Rb2SiF6 (110) surface (Fm-3m, #225), film thickness 6.1 Å by HSE06@PBE => CBM depth below vacuum 1.16 eV
RbNaF2 (P4/mmm), (110) surface, 5.3 Å film by DFT-PBEsol => CBM depth below vacuum 1.02 eV
Sn2GeSSe5, 2D sheet by DFT-HSE06 (remark: doubtful) => CBM depth below vacuum 5.19 eV
ordered Hf0.5Zr0.5O2 (010) surface (Pmmn, #59), film thickness 7.2 Å by DFT-PBEsol => CBM depth below vacuum 2.49 eV
c-BN (110) surface, film thickness 6.4 Å by HSE06@PBE => CBM depth below vacuum 3.79 eV [experiment: BN (cubic, F-43m): electron affinity -0.3 eV]
α-PbO2-type SnO2 (Pbcn), (010) surface, 11.7 Å film by revPBE+D3(BJ) => CBM depth below vacuum 6.11 eV [experiment: SnO2 (P42/mnm): electron affinity 4.3 eV]
Bi2O2Se (I4/mmm), (101) surface, 3.7 Å film by DFT-PBE => CBM depth below vacuum 3.45 eV
ordered In0.5Ga0.5N (11-20) surface (P3m1, #156), film thickness 10.1 Å by DFT (LDA) => CBM depth below vacuum 5.00 eV
W2S3Se (Pm), sheet, 2 layers by r2SCAN+D3(BJ) (remark: doubtful) => CBM depth below vacuum 3.88 eV
cubic CdTe (110) surface, film thickness 9.3 Å by LAK => CBM depth below vacuum 3.73 eV [experiment: CdTe (zinc blende, F-43m): electron affinity 4.28 eV (300 K)]
HfO2, (101) film, about 9 Å thick by PW91 => CBM depth below vacuum 2.54 eV
Al2AsSb (P3m1), (11-20) surface, 6.3 Å film by DFT-PBEsol => CBM depth below vacuum 4.59 eV
Ti2N2O (010) surface (Cmc21, #36), film thickness 12.0 Å by DFT (LDA) => CBM depth below vacuum 2.87 eV
Sb2SeTe2 (010) surface (Cm, #8), film thickness 8.4 Å by RPBE+D3 => CBM depth below vacuum 3.65 eV
schiavinatoite (BNbO4), (110)-oriented surface, film thickness 8.7 Å by HSE06@PBE => CBM depth below vacuum 4.22 eV
RbInBr4 (010) surface (P21/c, #14), film thickness 3.6 Å by DFT-PBEsol => CBM depth below vacuum 3.94 eV
Si (Ia-3), (001) surface, 13.3 Å film, hydrogen-capped by optB86b-vdW => CBM depth below vacuum 4.35 eV
MnSb2F12 (P-1), sheet, 1 layer by LAK => CBM depth below vacuum 5.62 eV
InAlPAs (11-20) surface (R3m, #160), film thickness 8.2 Å by DFT-PBEsol => CBM depth below vacuum 4.03 eV
LiAlBr4 (100) surface (Cmmm, #65), film thickness 12.6 Å by PW91 => CBM depth below vacuum 5.62 eV
ordered Hf0.5Ti0.5O2 (010) surface (Pc, #7), film thickness 10.5 Å by LAK => CBM depth below vacuum 4.63 eV
beta-Ge3N4 (0001) surface, film thickness 7.7 Å by DFT-r2SCAN => CBM depth below vacuum 4.99 eV
Zn2GeS4 (101) surface (I-42m, #121), film thickness 4.7 Å by DFT (LDA) => CBM depth below vacuum 3.78 eV
CuPt-ordered Ga0.5Al0.5As (11-20) surface, film thickness 10.0 Å by revPBE+D3(BJ) => CBM depth below vacuum 4.12 eV